At the rev-vdW-DF2 with HSE06 band edges level, a C interstitial in fluorite calcium fluoride (μi = μi(pure element) for every species) (remark: a lower state may be missing; not checked against measurements) shows an energy of defect formation with the Fermi level at the gap centre of 7.81 eV and a most stable charge state with the Fermi level at midgap of 1 e.